Calculated properties

1. polar orthorhombic HfO₂ (#29), Si_Hf–v_O complex, in its lowest form at each charge: DD-r²SCAN (remark: not checked against measurements) minimum principal component of the elastic dipole tensor for q = 0 (positive = expansive) -6.0 eV, second-largest principal component of the elastic dipole tensor for charge state 0 (positive if the defect expands the lattice) 3.3 eV, highest principal component of the elastic dipole tensor, P_max (charge state 0, positive for expansion of the host) 4.9 eV
2. 4H-SiC (P63mc), Hg on Si's site, in its lowest form at each charge: HSE06 (remark: not checked against measurements) lowest principal value of the defect elastic dipole, q = -1, Fermi energy at the valence-band maximum (expansion positive) 10.2 eV, middle eigenvalue of the elastic dipole tensor, charge state -1, E_F at the valence band maximum (positive for lattice expansion) 17.2 eV, maximum eigenvalue of the elastic dipole tensor P_ij for q = -1 and E_F = E_VBM (positive = expansive) 22.1 eV
3. diamond (C), Cᵢ defect, in its lowest form at each charge: HSE06 lowest principal value of the defect elastic dipole, q = -1, Fermi energy at the valence-band maximum (expansion positive) 7.2 eV, middle eigenvalue of the elastic dipole tensor, charge state -1, E_F at the valence band maximum (positive for lattice expansion) 22.2 eV, maximum eigenvalue of the elastic dipole tensor P_ij for q = -1 and E_F = E_VBM (positive = expansive) 64.8 eV
4. InGaZnO4 (P2/m), N on O's site next to Sn on Ga's site, with its cations ordered, in its lowest form at each charge: r²SCAN (remark: not checked against measurements) minimum principal component of the elastic dipole tensor for q = 0 (positive = expansive) 8.3 eV, second-largest principal component of the elastic dipole tensor for charge state 0 (positive if the defect expands the lattice) 9.5 eV, highest principal component of the elastic dipole tensor, P_max (charge state 0, positive for expansion of the host) 11.6 eV
5. beta-Si₃N₄ (#176), Caᵢ defect, in the lowest form on its migration path: r²SCAN (remark: not checked against measurements) lowest principal value of the defect elastic dipole, q = +2, Fermi energy at the valence-band maximum (expansion positive) -2.5 eV, middle eigenvalue of the elastic dipole tensor, charge state +2, E_F at the valence band maximum (positive for lattice expansion) 11.9 eV, maximum eigenvalue of the elastic dipole tensor P_ij for q = +2 and E_F = E_VBM (positive = expansive) 11.9 eV
6. GaP, v_Ga–Hᵢ complex, in its lowest form at each charge: r²SCAN (remark: not checked against measurements) lowest principal value of the defect elastic dipole, q = -2, Fermi energy at the valence-band maximum (expansion positive) -5.6 eV, middle eigenvalue of the elastic dipole tensor, charge state -2, E_F at the valence band maximum (positive for lattice expansion) -2.9 eV, maximum eigenvalue of the elastic dipole tensor P_ij for q = -2 and E_F = E_VBM (positive = expansive) -2.9 eV
7. ZnO, Mn_Zn defect, in its lowest form at each charge: r²SCAN (remark: not checked against measurements) lowest principal value of the defect elastic dipole, q = +1, Fermi energy at the valence-band maximum (expansion positive) -0.7 eV, middle eigenvalue of the elastic dipole tensor, charge state +1, E_F at the valence band maximum (positive for lattice expansion) 2.6 eV, maximum eigenvalue of the elastic dipole tensor P_ij for q = +1 and E_F = E_VBM (positive = expansive) 4.7 eV
8. Si, Al_Si–Hᵢ complex, in its lowest form at each charge: HSE06 minimum principal component of the elastic dipole tensor for q = 0 (positive = expansive) 6.4 eV, second-largest principal component of the elastic dipole tensor for charge state 0 (positive if the defect expands the lattice) 7.5 eV, highest principal component of the elastic dipole tensor, P_max (charge state 0, positive for expansion of the host) 8.5 eV
9. AlN, Fe_Al–v_Al complex, in the lowest form on its migration path: PBEsol (remark: a rival form or path lies close; the supercell may bias an open shell's anisotropy; not checked against measurements) lowest principal value of the defect elastic dipole, q = -3, Fermi energy at the valence-band maximum (expansion positive) -12.0 eV, middle eigenvalue of the elastic dipole tensor, charge state -3, E_F at the valence band maximum (positive for lattice expansion) 23.4 eV, maximum eigenvalue of the elastic dipole tensor P_ij for q = -3 and E_F = E_VBM (positive = expansive) 23.7 eV
10. GaN, Tiᵢ defect, in the lowest form on its migration path: r²SCAN (remark: the supercell may bias an open shell's anisotropy; not checked against measurements) lowest principal value of the defect elastic dipole, q = +2, Fermi energy at the valence-band maximum (expansion positive) 10.9 eV, middle eigenvalue of the elastic dipole tensor, charge state +2, E_F at the valence band maximum (positive for lattice expansion) 22.6 eV, maximum eigenvalue of the elastic dipole tensor P_ij for q = +2 and E_F = E_VBM (positive = expansive) 22.6 eV
11. sapphire (Al₂O₃), v_Al–v_O complex, in its lowest form at each charge: HSE06 (remark: the supercell may bias an open shell's anisotropy; not checked against measurements) minimum principal component of the elastic dipole tensor for q = 0 (positive = expansive) 1.8 eV, second-largest principal component of the elastic dipole tensor for charge state 0 (positive if the defect expands the lattice) 6.4 eV, highest principal component of the elastic dipole tensor, P_max (charge state 0, positive for expansion of the host) 11.2 eV
12. c-BN, C_B–Hᵢ complex, in its lowest form at each charge: HSE06 (remark: not checked against measurements) lowest principal value of the defect elastic dipole, q = -2, Fermi energy at the valence-band maximum (expansion positive) 6.9 eV, middle eigenvalue of the elastic dipole tensor, charge state -2, E_F at the valence band maximum (positive for lattice expansion) 26.3 eV, maximum eigenvalue of the elastic dipole tensor P_ij for q = -2 and E_F = E_VBM (positive = expansive) 47.3 eV
13. α-Ti, Mn_Ti defect: PBEsol (remark: this method missed its lab check) algebraically smallest eigenvalue of P_ij, the elastic dipole tensor (positive if the crystal expands) -3.9 eV, middle principal value of the elastic dipole tensor P_ij (positive = expands the crystal) -3.6 eV, elastic dipole tensor, max. principal value (> 0 for expansion) -3.6 eV
14. bixbyite In2O3 (Ia-3), C on O's site, in its lowest form at each charge: DD-r²SCAN (remark: not checked against measurements) lowest principal value of the defect elastic dipole, q = +2, Fermi energy at the valence-band maximum (expansion positive) 7.4 eV, middle eigenvalue of the elastic dipole tensor, charge state +2, E_F at the valence band maximum (positive for lattice expansion) 17.3 eV, maximum eigenvalue of the elastic dipole tensor P_ij for q = +2 and E_F = E_VBM (positive = expansive) 19.0 eV
15. anatase TiO₂ (#141), Hᵢ defect, in its lowest form at each charge: r²SCAN (remark: not checked against measurements) lowest principal value of the defect elastic dipole, q = +1, Fermi energy at the valence-band maximum (expansion positive) 2.2 eV, middle eigenvalue of the elastic dipole tensor, charge state +1, E_F at the valence band maximum (positive for lattice expansion) 3.5 eV, maximum eigenvalue of the elastic dipole tensor P_ij for q = +1 and E_F = E_VBM (positive = expansive) 4.7 eV
16. m-ZrO₂, Ge_Zr defect, in its lowest form at each charge: HSE06 (remark: the supercell may bias an open shell's anisotropy; not checked against measurements) lowest principal value of the defect elastic dipole, q = +1, Fermi energy at the valence-band maximum (expansion positive) -13.4 eV, middle eigenvalue of the elastic dipole tensor, charge state +1, E_F at the valence band maximum (positive for lattice expansion) -4.0 eV, maximum eigenvalue of the elastic dipole tensor P_ij for q = +1 and E_F = E_VBM (positive = expansive) 1.7 eV
17. hexagonal La₂O₃, Hf_La–v_La complex, in the lowest form on its migration path: r²SCAN (remark: a rival form or path lies close; not checked against measurements) lowest principal value of the defect elastic dipole, q = -2, Fermi energy at the valence-band maximum (expansion positive) -5.7 eV, middle eigenvalue of the elastic dipole tensor, charge state -2, E_F at the valence band maximum (positive for lattice expansion) -1.7 eV, maximum eigenvalue of the elastic dipole tensor P_ij for q = -2 and E_F = E_VBM (positive = expansive) 2.5 eV
18. zinc-blende ZnS (#216), Hᵢ defect, in the lowest form on its migration path: HSE06 (remark: not checked against measurements) lowest principal value of the defect elastic dipole, q = +1, Fermi energy at the valence-band maximum (expansion positive) 5.7 eV, middle eigenvalue of the elastic dipole tensor, charge state +1, E_F at the valence band maximum (positive for lattice expansion) 5.7 eV, maximum eigenvalue of the elastic dipole tensor P_ij for q = +1 and E_F = E_VBM (positive = expansive) 8.7 eV
19. B20 CoSi (P213), S on Co's site: RPBE (remark: not checked against measurements) algebraically smallest eigenvalue of P_ij, the elastic dipole tensor (positive if the crystal expands) 9.8 eV, middle principal value of the elastic dipole tensor P_ij (positive = expands the crystal) 12.7 eV, elastic dipole tensor, max. principal value (> 0 for expansion) 15.5 eV
20. cubic Y₂O₃ (#206), Oᵢ–Oᵢ complex, in its lowest form at each charge: r²SCAN (remark: the supercell may bias an open shell's anisotropy; not checked against measurements) lowest principal value of the defect elastic dipole, q = +1, Fermi energy at the valence-band maximum (expansion positive) 7.0 eV, middle eigenvalue of the elastic dipole tensor, charge state +1, E_F at the valence band maximum (positive for lattice expansion) 17.6 eV, maximum eigenvalue of the elastic dipole tensor P_ij for q = +1 and E_F = E_VBM (positive = expansive) 22.0 eV
21. α-quartz SiO₂, N_O–Hᵢ complex, in its lowest form at each charge: DD-r²SCAN (remark: the supercell may bias an open shell's anisotropy; not checked against measurements) lowest principal value of the defect elastic dipole, q = +1, Fermi energy at the valence-band maximum (expansion positive) -1.1 eV, middle eigenvalue of the elastic dipole tensor, charge state +1, E_F at the valence band maximum (positive for lattice expansion) 0.0 eV, maximum eigenvalue of the elastic dipole tensor P_ij for q = +1 and E_F = E_VBM (positive = expansive) 2.5 eV
22. monoclinic ordered Hf₀.₅Zr₀.₅O₂ (#7), Ta_Hf defect, an ordered alloy, in its lowest form at each charge: r²SCAN (remark: the supercell may bias an open shell's anisotropy; not checked against measurements) lowest principal value of the defect elastic dipole, q = -1, Fermi energy at the valence-band maximum (expansion positive) -1.7 eV, middle eigenvalue of the elastic dipole tensor, charge state -1, E_F at the valence band maximum (positive for lattice expansion) 2.4 eV, maximum eigenvalue of the elastic dipole tensor P_ij for q = -1 and E_F = E_VBM (positive = expansive) 4.1 eV
23. beta-Ga₂O₃, Br_O defect, in its lowest form at each charge: r²SCAN (remark: not checked against measurements) lowest principal value of the defect elastic dipole, q = +1, Fermi energy at the valence-band maximum (expansion positive) 12.7 eV, middle eigenvalue of the elastic dipole tensor, charge state +1, E_F at the valence band maximum (positive for lattice expansion) 14.5 eV, maximum eigenvalue of the elastic dipole tensor P_ij for q = +1 and E_F = E_VBM (positive = expansive) 20.1 eV
24. MgO, Al_Mg–Hᵢ complex, in its lowest form at each charge: HSE06 (remark: not checked against measurements) minimum principal component of the elastic dipole tensor for q = 0 (positive = expansive) 4.0 eV, second-largest principal component of the elastic dipole tensor for charge state 0 (positive if the defect expands the lattice) 5.6 eV, highest principal component of the elastic dipole tensor, P_max (charge state 0, positive for expansion of the host) 11.6 eV
25. Si2N2O (Cmc21), Cu on Si's site, in its lowest form at each charge: r²SCAN (remark: the supercell may bias an open shell's anisotropy; not checked against measurements) lowest principal value of the defect elastic dipole, q = -2, Fermi energy at the valence-band maximum (expansion positive) 8.5 eV, middle eigenvalue of the elastic dipole tensor, charge state -2, E_F at the valence band maximum (positive for lattice expansion) 10.9 eV, maximum eigenvalue of the elastic dipole tensor P_ij for q = -2 and E_F = E_VBM (positive = expansive) 17.4 eV
26. argutite (GeO₂), As_Ge–v_O complex, in its lowest form at each charge: HSE06 (remark: not checked against measurements) lowest principal value of the defect elastic dipole, q = +1, Fermi energy at the valence-band maximum (expansion positive) -1.0 eV, middle eigenvalue of the elastic dipole tensor, charge state +1, E_F at the valence band maximum (positive for lattice expansion) 3.2 eV, maximum eigenvalue of the elastic dipole tensor P_ij for q = +1 and E_F = E_VBM (positive = expansive) 14.4 eV
27. Mo, Re_Mo–v_Mo complex, in the lowest form on its migration path: RPBE (remark: a rival form or path lies close; the same calculation in PBEsol missed its lab check) algebraically smallest eigenvalue of P_ij, the elastic dipole tensor (positive if the crystal expands) -10.6 eV, middle principal value of the elastic dipole tensor P_ij (positive = expands the crystal) -10.6 eV, elastic dipole tensor, max. principal value (> 0 for expansion) -9.7 eV
28. zircon-type ZrSiO₄, Y_Zr defect, in its lowest form at each charge: HSE06 (remark: not checked against measurements) lowest principal value of the defect elastic dipole, q = -1, Fermi energy at the valence-band maximum (expansion positive) 11.8 eV, middle eigenvalue of the elastic dipole tensor, charge state -1, E_F at the valence band maximum (positive for lattice expansion) 11.8 eV, maximum eigenvalue of the elastic dipole tensor P_ij for q = -1 and E_F = E_VBM (positive = expansive) 12.9 eV
29. HfSiO4 (I41/amd), P on Si's site next to a vacancy of O, in its lowest form at each charge: r²SCAN (remark: not checked against measurements) lowest principal value of the defect elastic dipole, q = -3, Fermi energy at the valence-band maximum (expansion positive) 0.1 eV, middle eigenvalue of the elastic dipole tensor, charge state -3, E_F at the valence band maximum (positive for lattice expansion) 14.8 eV, maximum eigenvalue of the elastic dipole tensor P_ij for q = -3 and E_F = E_VBM (positive = expansive) 23.9 eV